When V_O defect in a stack of a-ZrO2 sandwiched between TiN(001) electrodes, with added O at an areal density of 5.2 nm⁻² (in amorphous ZrO2, 9.6 Å from the outermost electrode layer at interface 2, site with 3 Zr nearest neighbours, areal density 8.6×10¹³ cm⁻²) is calculated with HSE06 (remark: one site in one model; only metastable here), the charge state q(E_F = E_F,electrode) is 1 e, the Bader electrons gained by the electrode from the defect is 0.33 and the shortest distance across the vacancy, Zr-Zr is 3.47 angstrom.
When F substituting for O in a TiN(001)/monoclinic HfO2(010)/TiN(001) stack (within the monoclinic HfO2 layer, d = 9.9 Å from the electrode's outermost plane, interface 1, 3 Hf neighbours, 9.4×10¹³ cm^-2) is calculated with HSE06 (remark: one site in one model), the charge state q(E_F = E_F,electrode) is 1 e, the Bader electrons gained by the electrode from the defect is 0.46, the shortest bond length of the F atom, to Hf is 2.15 angstrom and the q_B(F), the net Bader charge is -0.81 e.
When N on O's site in a stack of monoclinic HfO2(010) between W(110) electrodes (9.8 Å from the electrode's outer plane at interface 1, in the monoclinic HfO2, at a site bonded to 3 Hf, 9.4×10¹³ per cm²) is calculated with HSE06 (remark: one site in one model), the charge state q(E_F = E_F,electrode) is -1 e, the Bader electrons gained by the electrode from the defect is -0.28, the shortest bond length of the N atom, to Hf is 1.98 angstrom and the q_B(N), the net Bader charge is -1.70 e.
We ran r2SCAN on V_O in the a-SiO2/W(110) stack (two W(110) electrodes, O excess of 1.8 nm⁻²) (in amorphous SiO2, 9.8 Å from the outermost electrode layer at interface 2, site with 2 Si nearest neighbours, areal density 8.8×10¹³ cm⁻²) (remark: one site in one model) and found that its charge state q(E_F = E_F,electrode) is 0.00 e, its Bader electrons gained by the electrode from the defect is 0.01 and its shortest distance across the vacancy, Si-Si is 2.35 angstrom.
We ran LAK on an oxygen vacancy in an O-excess (5.6 nm⁻²) stack of monoclinic HfO2(010) between Mo(110) electrodes (within the monoclinic HfO2 layer, d = 9.5 Å from the electrode's outermost plane, interface 2, 4 Hf neighbours, 9.4×10¹³ cm^-2) (remark: one site in one model) and found that its charge state q(E_F = E_F,electrode) is 0.00 e and its Bader electrons gained by the electrode from the defect is 0.01.
When an O vacancy in a stack of amorphous HfO2 and amorphous SiO2 between TiN(001) electrodes with 1.7 more O per nm² (9.0 Å from the electrode's outer plane at interface 2 (with the amorphous SiO2) and 1.8 Å from the boundary between the oxides, in the amorphous SiO2, at a site bonded to 2 Si, 8.6×10¹³ per cm²) is calculated with LAK (remark: one site in one model; only metastable here), the charge state q(E_F = E_F,electrode) is 0.00 e and the Bader electrons gained by the electrode from the defect is 0.00.
We ran LAK on one Al atom replacing Hf in the TiN(111)/o-Hf0.5Zr0.5O2/TiN(111) structure with 5.6 added O per nm² (site with 7 O ligands inside the orthorhombic Hf0.5Zr0.5O2 layer, 7.8 Å away from the electrode's last atomic plane at interface 1, areal concentration 6.3×10¹³ per cm²) (remark: one site in one model; the oxide holds a little charge at the Fermi level) and found that its charge state q(E_F = E_F,electrode) is -1 e.
We ran r2SCAN on V_O in the a-SiO2/Ru(0001) stack (two Ru(0001) electrodes, O excess of 1.1 nm⁻²) (in amorphous SiO2, 8.0 Å from the outermost electrode layer at interface 2, site with 2 Si nearest neighbours, areal density 10.5×10¹³ cm⁻²) (remark: one site in one model) and found that its charge state q(E_F = E_F,electrode) is 0.00 e, its Bader electrons gained by the electrode from the defect is 0.00 and its shortest distance across the vacancy, Si-Si is 2.43 angstrom.
When H in place of O in a stack of (001) monoclinic HfO2 between (001) Ti3AlC electrodes (within the monoclinic HfO2 layer, d = 8.7 Å from the electrode's outermost plane, interface 1, 3 Hf neighbours, 7.5×10¹³ cm^-2) is calculated with r2SCAN (remark: one site in one model), the charge state q(E_F = E_F,electrode) is 1 e, the Bader electrons gained by the electrode from the defect is 0.11, the q_B(H), the net Bader charge is -0.64 e and the shortest bond length of the H atom, to Hf is 2.12 angstrom.